Cd3In2S6 (space group Cm) | r2SCAN+rVV10 | bulk modulus K: 38 GPa
Zn3Cr3O8 (space group R-3m) | r2SCAN+U | bulk modulus K: 193 GPa
Nb2Te2Se (space group P21/m) | r²SCAN | bulk modulus K: 63 GPa
CeFe2GeC (space group Cmcm) | r²SCAN | bulk modulus K: 128 GPa
YNiSi3 (space group Cmmm) | r²SCAN | bulk modulus K: 128 GPa
Mn3Fe4V6O24 (space group P-1) | r2SCAN+U+rVV10 | bulk modulus K: 101 GPa
V2MoRu (space group Fm-3m) | r²SCAN | bulk modulus K: 259 GPa
ScTl (space group P4/mmm) | r²SCAN | bulk modulus K: 70 GPa
Nb2SnB (space group P63/mmc) | r2SCAN+rVV10 | bulk modulus K: 165 GPa
PdTi2Se4 (space group C2/m) | r2SCAN+rVV10 | bulk modulus K: 80 GPa
CaBeSn2As4 (space group I-4) | r2SCAN+rVV10 | bulk modulus K: 55 GPa
La2Hg3Sn3 (space group Pmmm) | r2SCAN+rVV10 | bulk modulus K: 62 GPa
half-Heusler LiMgSb | r²SCAN | bulk modulus K: 40 GPa
LiSr2Tl3 (space group Cm) | r²SCAN | bulk modulus K: 30 GPa
Dy3Al4 (space group Immm) | r²SCAN | bulk modulus K: 71 GPa
Cd2ZnTe2Se (space group I-4m2) | r2SCAN+rVV10 | bulk modulus K: 49 GPa
Tl3Ca4O9 (space group C2/m) | r²SCAN | bulk modulus K: 112 GPa
Y2Mg3In3 (space group Pmmm) | r²SCAN | bulk modulus K: 55 GPa
Tb4TeS3 (space group P63/mmc) | r2SCAN+rVV10 | bulk modulus K: 95 GPa
Ce2ZrO6 (space group P-3m1) | r2SCAN+rVV10 | bulk modulus K: 213 GPa
Sc6BeTe2 (space group P-62m) | r2SCAN+rVV10 | bulk modulus K: 77 GPa
MgAlCrS4 (space group Imma) | r²SCAN | bulk modulus K: 88 GPa
AgIn3Sb2Te2 (space group P-4m2) | r2SCAN+rVV10 | bulk modulus K: 45 GPa
MgZn3Te4 (space group I-42m) | r2SCAN+rVV10 | bulk modulus K: 48 GPa
CaAgIn4 (space group Cmcm) | GGA-PBEsol | bulk modulus K: 53 GPa
Mn2Ge3O8 (space group C2/m) | r2SCAN+U | bulk modulus K: 165 GPa
BaY2CoO5 (space group P21/c) | r2SCAN+U | bulk modulus K: 137 GPa
gittinsite (CaZrSi2O7) | r²SCAN | bulk modulus K: 147 GPa
Y2Mo3Ge4 (space group Pnma) | r²SCAN | bulk modulus K: 148 GPa
chalcopyrite CuAlSe2 | r2SCAN+rVV10 | bulk modulus K: 75 GPa [measured: bulk modulus 84 GPa (chalcopyrite)]
FeB2 (space group Pnma) | GGA-PBEsol | bulk modulus K: 333 GPa
LuInO3 (space group P63cm) | r2SCAN+rVV10 | bulk modulus K: 170 GPa